formula & symmetry & case & theory & remark & result \\
\hline
the reaction Si2H6* → 2 SiH3* on Ni/Si-terminated NiSi(111) precovered with 2.6 PF3 per nm² & - & 1.16 nm² cell & rev-vdW-DF2 & not checked against measurements & reaction energy at infinite separation of the adsorbed species -1.52 eV \\
amorphous Ga2O3 & - & O atom (neighbours Ga at 1.86 Å (which has 4 O), Ga at 1.88 Å (4 O), Ga at 1.91 Å (4 O); 3.26 Å from the defect) at an O vacancy holding one H (charge +1; as H on metal; the missing O was bonded to 3 Ga; nearest metals Ga at 1.9 Å, Ga at 2.1 Å, Ga at 2.1 Å, Ga at 3.0 Å and Ga at 3.2 Å) & DFT-r2SCAN & such values missed their lab check; a learned potential made the glass & ¹⁷O quadrupole coupling constant (C_Q) 6.19 MHz; asymmetry ηQ of the quadrupole coupling tensor 0.35 \\
amorphous indium gallium zinc oxide with an atomic ratio of In:Ga:Zn = 3:1:2 & - & O atom (bonded to 2 In, 1 Ga and 1 Zn; to 1 In, 1 Ga and 1 Zn without the defect; 3.81 Å from the defect) at interstitial H (charge +1; as a hydroxyl; nearest metals Ga at 2.3 Å, In at 2.7 Å, In at 2.7 Å, In at 2.9 Å and In at 2.9 Å) & DFT-r2SCAN & such values missed their lab check; a learned potential made the glass; includes a lasting rearrangement of the glass & ¹⁷O quadrupole coupling constant (C_Q) -3.01 MHz; asymmetry ηQ of the quadrupole coupling tensor 0.80 \\
aqueous conversion of [Ce(C2O4)2(OH)(H2O)2]²⁻ (distorted capped trigonal prismatic, doublet, ligand bound by 4 carboxyl O) to [Ce(C2O4)2(OH)]²⁻ (trigonal bipyramidal, doublet, ligand bound by 4 carboxyl O) & - & balanced by liquid water; ligand, in any protonation state: oxalate & PBE0-D3(BJ)/SMD//B3LYP-D4 with no outer waters & not checked against measurements & standard free energy change ΔG° at 25 °C -8.7 kJ mol⁻¹ \\
one Co atom filling a monovacancy 4.6 Å beneath the Ru(10-10) surface & - & - & BEEF-vdW on rescaled rev-vdW-DF2 geometries & the same calculation in rev-vdW-DF2 missed its lab check on pure metals; its moment differs between functionals, so its structure may too; a lower magnetic state may have been missed & E_f(Co_Ru) referenced to solid Ru and FM bulk Co 0.36 eV \\
amorphous In-Zn-O with In:Zn = 5:1 & - & O atom (bonded to 4 In; to 3 In without the defect; 2.78 Å from the defect) at an O vacancy (charge +2; the missing O was bonded to 4 In; nearest metals In at 2.4 Å, In at 2.4 Å, In at 2.6 Å, In at 2.7 Å and In at 3.6 Å) & DFT-r2SCAN & not checked against measurements; a learned potential made the glass; without the cell's charged background, about 0.2 eV higher per unit of positive charge; with the core hole its sign may differ & initial-state oxygen 1s core-electron binding energy minus its mean value in the film without defects 0.56 eV; initial-state oxygen 1s core-electron binding energy minus that of the same atom without the defect 0.58 eV \\
reaction Si2H6* + F* → SiH3SiH2* + HF* on Si-terminated IrSi(011) (axes b < a < c) precovered with 5.1 F per nm² & - & slab area 1.57 × 10⁻¹⁴ cm² per cell & harmonic transition-state theory on r²SCAN+rVV10//rev-vdW-DF2 & the same calculation in rev-vdW-DF2 missed its lab check on clean surfaces' barriers; an adsorbed state may be short-lived; it may split as it lands; the surface itself rearranges; the layer rearranges into a higher form than its reference, and a lower one may exist; the barrier may be too high, as the path starts above the reactants' lowest state; the saddle has no imaginary mode on a rigid slab; DFT didn't follow the whole path & log10(kf/s⁻¹) at 200 °C, per site at unit coverages 5.7; log10(kf/s⁻¹) at 300 °C, per site at unit coverages 6.9; log10(kf/s⁻¹) at 400 °C, per site at unit coverages 7.8 \\
bare Pt(111) slab & - & intact adsorbed acetylacetone (enol), at a coverage of 0.94/nm² & r²SCAN on r²SCAN+rVV10 geometries & - & post-adsorption work function φ 4.70 eV \\
Co & Fm-3m & loosely packed step along the [11-2] direction on the (111) facet, Co atom coordinated by 10 atoms within 2.94 Å, non-reconstructed (132) vicinal with single-height steps separating terraces of width 4.9 Å & DFT-PBEsol & - & displacement Δz from the ideal bulk site along the outward normal of the vicinal surface 0.03 Å; mean signed deviation of bond lengths from their bulk values -0.3 %; εd − EF (occupied states only) -2.14 eV; atomic magnetic moment 1.67 Bohr magnetons \\
ZrSiO4 & I41/amd & Li dopant on a Si site & DFT-HSE06 & the host's gap may be too narrow & (+1/+2) charge transition level above the VBM 1.37 eV; (+1/+2) charge transition level below the CBM 5.09 eV; (0/+1) charge transition level above the VBM 1.80 eV; (0/+1) charge transition level below the CBM 4.66 eV; (-3/0) charge transition level above the VBM 2.21 eV; (-3/0) charge transition level below the CBM 4.25 eV \\
reaction Al(acac)Cl* → AlCl* + acac* on Al-terminated NiAl(100) & - & acac: acetylacetonate & harmonic transition-state theory on r²SCAN+rVV10//rev-vdW-DF2 & the same calculation in rev-vdW-DF2 missed its lab check on barriers; the saddle has no imaginary mode on a rigid slab & log10 of the forward rate constant in s⁻¹ at 200 °C 0.7; log10 of the forward rate constant in s⁻¹ at 300 °C 3.0; log10 of the forward rate constant in s⁻¹ at 400 °C 4.6; 300 °C reverse rate constant per site at unit coverages, log10(k/s⁻¹) 5.2 \\
Si-I & - & substitutional Se atom neighboring interstitial H, charge 0, spin 1/2, about C3v symmetry, nucleus: Si with 1 H at 1.53 Å and 3 Si at 2.33 Å, 4.59 Å from the atom with the most spin & DFT-HSE06 & the cell is far too small for this state; the isotropic part lacks core polarization & isotropic hyperfine interaction with the ²⁹Si nucleus -32.3 MHz; anisotropic HF interaction constant b for ²⁹Si (defined by A∥ = a + 2b) -0.03 MHz \\
an O vacancy with added H and OH near the interface of SiO2 on Si(001) (model 2) & - & 0.8 Å into the Si from interface 1 & DFT-r2SCAN & one site in one model; a lower structure may be missing; not checked against measurements & binding energy (positive if bound) relative to a free H atom and a free OH radical (charge 0 before and after) 6.24 eV; binding energy (positive if bound) relative to a free H atom and a free OH radical (Fermi level at the VBM of Si) 6.24 eV; binding energy (positive if bound) relative to a free H atom and a free OH radical (Fermi level at mid-gap of Si) 6.24 eV; binding energy (positive if bound) relative to a free H atom and a free OH radical (Fermi level at the CBM of Si) 6.24 eV \\
monoclinic HfO2 & - & Ca dopant on a Hf site neighboring a Sn dopant on a Hf site, charge state -1, total spin 1/2, approximate point group C1 & DFT-HSE06 & this charge is never the stable one & total spin population on the Ca atoms 0.01 electrons; total spin population on the Hf atoms -0.02 electrons; total spin population on the O atoms 1.02 electrons; total spin population on the Sn atoms -0.01 electrons \\
orthorhombic Sb2Se3 & Pnma & interstitial Cl & DFT-HSE06 & a lower state may be missing; a further charge may be stable; this method missed its lab check & minimum stable charge q_min -1 e \\
the reaction Zr(CH3O)(MeCp)2(CH3)(g) + 2 [AlCl3]2(g) + 5/2 H2(g) → ZrAl3(s) + Al(CH3)Cl2(g) + 2 cyclo[C(CH2)CHCHCHCH](g) + CO(g) + 10 HCl(g) & - & - & rev-vdW-DF2 & this method missed its lab check, putting depositions too far uphill & ΔE_elec of reaction 18.27 eV; reaction free energy at 200 °C with each gas at 1 bar 11.54 eV; reaction free energy at 300 °C with each gas at 1 bar 10.30 eV; reaction free energy at 400 °C with each gas at 1 bar 9.07 eV \\
InP & F-43m & ordered alloy formed by replacing 1 out of every 8 P atoms with Te, In8P7Te (F-43m), uncharged cell, stretched in the [111] direction with all other strains free to relax & DFT-PBEsol & - & σ_true (tension, ε = 15%) 9.57 GPa; σ_true (tension, ε = 17.5%) 9.89 GPa; σ_true (tension, ε = 18.8%) 9.69 GPa; σ_true (tension, ε = 20%) 9.10 GPa \\
short-circuited RhAl(001)/Zn0.67Mg0.33O(0001)/RhAl(001) capacitor with a wurtzite film and Al-terminated electrodes & - & thickness 8 cation planes, zigzag-chain ordered alloy (minority cation), CsCl-type RhAl electrodes strained to the film's lattice, monodomain & PBEsol with a finer k-mesh on r²SCAN+rVV10 geometries & the same calculation in r2SCAN+rVV10 missed its lab check; the electrode is strained by up to 5.8%; an interface reacted; a band edge is near the Fermi level in r2SCAN+rVV10, so carriers may spill into the film; includes any change in the interface's bonding & change in electron Schottky barrier height on polarization reversal (P away from minus toward the electrode) -0.53 eV \\
amorphous Ga-Zn-O with Ga:Zn = 5:1 & - & Ga atom (with a share of the trapped electrons; neighbours O at 1.84, 1.89 and 1.93 Å; nearest metal Ga at 2.39 Å; 2.46 Å from the defect) at an O vacancy holding one H (charge -1; as H on metal; the missing O was bonded to 3 Ga; nearest metals Ga at 1.9 Å, Ga at 2.0 Å, Ga at 2.5 Å, Ga at 2.9 Å and Zn at 3.0 Å) & DFT-r2SCAN & a learned potential made the glass; metals trap two of the electrons; includes a lasting rearrangement of the glass & s-electron gain inside the atomic sphere vs. the same atom with no defect 0.10 \\
amorphous Ga-Zn-O with Ga:Zn = 2:1 & - & O atom (neighbours Ga at 1.84 Å (which has 4 O), Ga at 1.95 Å (3 O), Zn at 2.03 Å (4 O), Zn at 2.38 Å (5 O); 3.26 Å from the defect) at an O vacancy (charge 0; the missing O was bonded to 2 Ga and 1 Zn; nearest metals Ga at 1.5 Å, Ga at 1.5 Å, Zn at 2.3 Å, Ga at 2.9 Å and Ga at 3.3 Å), broadened by 1 eV, energy scale aligned to the experimental peak of ZnO & r²SCAN with half a core hole & such values missed their lab check; a learned potential made the glass & leading-edge position of the O K-edge XAS at σ_abs = 0.25 Mb 532.27 eV; O K-edge absorption centroid position in the 528–548 eV window 538.92 eV; O K-edge XAS peak position (1st of 3 peaks) 535.3 eV; energy of the 2nd of 3 maxima in the oxygen K-edge X-ray absorption spectrum 538.2 eV; position of the 3rd of 3 oxygen K-edge X-ray absorption peaks 547.0 eV \\
copper volume diffusion in crystalline fcc iridium & - & - & DFT-PBEsol & the same calculation in r2SCAN missed its lab check & energy of Cu in the substitutional position above its ground-state configuration there 0.00 eV; energy of substitutional Cu paired with an Ir-site vacancy, relative to the lowest-energy Cu state there 1.90 eV \\
ferroelectric o-phase (Pca21) HfO2 (111) layer between two grounded Ru (0001) contacts & - & 6 cation planes thick, hcp Ru strained to fit the film, abrupt single-domain model, polarization counted from cubic fluorite, polarized from bottom to top, with one O vacancy just under cation plane 3 from the bottom (by its place in the cubic fluorite), on a site that is threefold in the bulk, one per 45 Å², neutral cell, planes counted from the interface that the polarization points away from & r²SCAN+rVV10 & not checked against measurements & out-of-plane polar cation–anion displacement in cation layer 1 0.11 Å; out-of-plane polar cation–anion displacement in cation layer 2 0.14 Å; out-of-plane polar cation–anion displacement in cation layer 3 0.20 Å; out-of-plane polar cation–anion displacement in cation layer 4 0.20 Å; out-of-plane polar cation–anion displacement in cation layer 5 0.20 Å; out-of-plane polar cation–anion displacement in cation layer 6 0.26 Å \\
alpha-Al2O3 & - & Ga dopant on an Al site neighboring a N dopant on an O site, charge 0, spin 1/2, about C1 symmetry, nucleus: O with 4 Al at 1.86 to 1.97 Å, 2.83 Å from the atom with the most spin & r²SCAN on HSE06 geometries & - & CQ(¹⁷O) 2.26 MHz; Voronoi spin population of the atom 0.014 electrons \\
In at the Cu(001)/TiN(001) coincidence interface & - & solute coverage 1 atom per 0.83 nm², 13:9 coincidence cell, 33.7° rotation, TiN strained 1.5% and 1.5% & RPBE & the same calculation in r2SCAN missed its lab check; an idealized interface, with no sites tried inside the TiN & Δ(2γ_int) per solute atom in the Rice-Wang model, solute on the Cu fracture surface (negative = embrittling) -0.46 eV \\